Simulation summary

The (110) surface plane of CdAg2Mg in Fm-3m (7.0 Å film) was studied in LDA, where its work function Φ equals 4.25 eV.